Simulation summary

With r²SCAN with half a core hole, we obtain for an O atom (neighbours In at 2.05 Å (which has 5 O), In at 2.06 Å (4 O), In at 2.17 Å (5 O); 3.0 Å from the defect) at an O vacancy (charge +2; the missing O was bonded to 2 In, 1 Ga and 1 Zn; nearest metals In at 2.4 Å, In at 2.5 Å, Zn at 2.5 Å, Ga at 2.9 Å and Ga at 3.4 Å) in melt-quenched amorphous InGaZnO4 (quench rate 3 K/ps) (spectral broadening 1 eV, measured ZnO peak used as the energy calibration standard) (remark: not checked against measurements; a learned potential made the glass) a σ_peak (O K-edge absorption, 1st of 2 peaks) of 1.01 Mb and a X-ray absorption cross-section σ at the 2nd of 2 O K-edge peaks of 1.03 Mb.
With HSE06-D3(BJ) on r²SCAN+rVV10 geometries, we obtain for one Br atom on free-standing graphene with a six-atom hole (one ring) whose 6 rim atoms are replaced by N (where it lands) a total magnetic moment of 1 μB.
Calculations on AlCl3 on β-Si3N4(0001) with 6.0 F and 6.0 NH per nm² (molecular adsorption, coverage 0.67 nm⁻²) with RPA@PBEsol//r²SCAN+rVV10 (remark: not checked against measurements; counts from the monomer, though the vapour can be largely dimers) yield an adsorption energy (negative if bound) of -0.87 eV.
Calculations on gaseous As4 (name: tetraarsenic) with r²SCAN-D4//ωB97X-D3(BJ) (remark: this method's mean absolute error is over its lab check's limit) yield an ionisation energy (vertical) of 8.85 eV.
Calculations on the reaction CH3NC(CH3)(O)NCH3* → Me-amd* + O* on Ir(111) (Me-amd: N,N'-dimethylacetamidinate) with optB88-vdW//rev-vdW-DF2 (remark: not checked against measurements) yield a reaction energy with each species adsorbed separately of -0.93 eV.
Calculations on the third transition state in the aqueous cleavage of the Si-O bond of Si(OH)3-OTi(OH)3 (a cluster model of a silicate of Ti) by water (helped by H3PO4) (3 further explicit waters, etchant at 1 mol/L, associative path; at this point: Si-O breaks and H transfer) with ωB97M-V/SMD//B3LYP-D4 yield a Si-O WBO (bond to leaving group) of 0.41, a charge of the central Si in Knizia's intrinsic atomic orbital scheme of 1.87 e and a net atomic charge of the leaving O from IAO population analysis of -0.80 e.
With r²SCAN, we obtain for Zr replacing Hf in monoclinic hafnium(IV) oxide a nearest-neighbor Zr-O distance (charge state -1) of 2.10 Å, a displacement of Zr from the lattice site in charge state -1 of 0.05 Å, a nearest-neighbor Zr-O distance (charge state -2) of 2.11 Å and a displacement of Zr from the lattice site in charge state -2 of 0.15 Å.
Calculations on splitting of chemisorbed MoO2Cl into adsorbed MoOCl and an oxygen adatom on Si-terminated Mo5Si3(110) with rev-vdW-DF2 (remark: this method puts whole depositions too far uphill) yield a reaction energy with each species adsorbed separately of -0.35 eV.
Calculations on gaseous GeMe3Et with PBE0-D3(BJ) yield a closest Ge-C separation between the central atom and its ligands of 1.953 Å, a r_max(Ge–C), central atom to ligand of 1.960 Å, an intrinsic atomic orbital partial charge on the central germanium of 1.01 e and a Bader charge of the central Ge atom of 1.60 e.
With PBE0-D3(BJ), we obtain for gaseous WOCl4(PMe3) a W-O bond length (central atom to ligand) of 1.688 Å, a closest W-Cl separation between the central atom and its ligands of 2.271 Å, a r_max(W–Cl), central atom to ligand of 2.455 Å, a W-P bond length (central atom to ligand) of 2.594 Å, an intrinsic atomic orbital partial charge on the central tungsten of 1.43 e and a Bader charge of the central W atom of 2.60 e.
Calculations on Hf on Si's site at the coherent twin boundary on (111) in elemental silicon (Fd-3m) (charge state 0) with r²SCAN (VASP) yield a hafnium Bader net charge at the nearest site to the fault plane of 1.5 e, a d_min(Hf–Si) at the site closest to the fault plane of 2.574 Å, an off-center displacement of Hf at the site closest to the fault plane of 0.03 Å, a Bader charge of Hf far from the fault of 1.5 e, a d_min(Hf–Si) far from the fault of 2.583 Å and an off-center displacement of Hf far from the fault of 0.01 Å.
Calculations on PtSrAs (P63/mmc) (after r2SCAN structural relaxation) with r²SCAN + Boltzmann transport with a constant mean free path (remark: this method missed its lab check; so anisotropic that a polycrystal's value can lie far from the mean) yield an ordinary Hall effect (OHE) coefficient in a weak a-axis magnetic field at 295 K (negative for electrons) of 5.26 ×10⁻¹⁰ m³/C, an ordinary Hall coefficient R_0 in the low-field limit (T = 295 K, H ∥ c, negative for electrons) of 4.96 ×10⁻¹⁰ m³/C and a low-field ordinary Hall constant at 295 K, averaged over field directions (positive if hole-like) of 5.16 ×10⁻¹⁰ m³/C.